| compound | case | method | shortest Pd–Pd bond length [Å] | maximum bond distance r_max(Pd–Pd) [Å] | substrate–adsorbate bond distance d(Pd–S) [Å] |
|---|---|---|---|---|---|
| clean Pd(111) surface | surface Pd atom (bonded to 9 Pd, and to S of the adsorbate; 0.1 Å above the adsorbate-free surface's top heavy atom; one of 2 alike) beside intact adsorbed EtSH, surface coverage 0.95 nm⁻² | r²SCAN+rVV10 | 2.71 | 2.89 | 2.31 |